{"compound": "La2Nb2SiO9", "space_group": "C2/m", "method": "r²SCAN", "average of the 6 shortest interatomic distances from the Nb site [angstrom]": 2.080}
{"compound": "NbMo2PtTe8", "space_group": "P2/m", "method": "rev-vdW-DF2", "average of the 6 shortest interatomic distances from the Nb site [angstrom]": 2.787}
{"compound": "NbPdTe4", "space_group": "No. 8", "method": "r2SCAN+rVV10", "average of the 6 shortest interatomic distances from the Nb site [angstrom]": 2.791}
{"compound": "Nb2HfTaC2N2", "space_group": "No. 12", "method": "r²SCAN", "average of the 6 shortest interatomic distances from the Nb site [angstrom]": 2.248}
{"compound": "NbSn2PtS8", "space_group": "No. 10", "method": "r2SCAN+rVV10", "average of the 6 shortest interatomic distances from the Nb site [angstrom]": 2.492}
{"compound": "NbSn3S5Se3", "space_group": "No. 8", "method": "r²SCAN", "average of the 6 shortest interatomic distances from the Nb site [angstrom]": 2.540}
{"compound": "TiNb3SSe7", "space_group": "No. 6", "method": "r2SCAN+D3(BJ)", "average of the 6 shortest interatomic distances from the Nb site [angstrom]": 2.584}